AlAsO3 (space group R-3)
functional: HSE06+D3
fraction of the volume contraction along the least compressible direction: 6.7 %
minimum shear modulus: 8.7 GPa